DFT results

r2SCAN predicts that the gold indium selenide AuInSe$_2$ (space group #121) has a density of 6.74 g/cm³, an energy above competing phases of -9 meV/atom and a cohesive energy of 3.19 eV/atom.
r2SCAN gives HgCr2Se4 (space group Fd-3m) a density of 6.49 g/cm³, an energy above competing phases of -31 meV/atom and a cohesive energy of 3.21 eV/atom.
r2SCAN predicts that the thallium calcium bromide TlCaBr$_3$ (space group #62) has a density of 4.78 g/cm³, an energy above competing phases of 10 meV/atom and a cohesive energy of 3.42 eV/atom.
r2SCAN gives the iron platinum scandium oxide FePt$_{15}$Sc$_{16}$O$_{56}$ (space group #12) a density of 7.99 g/cm³, an energy above competing phases of 7 meV/atom and a cohesive energy of 5.73 eV/atom.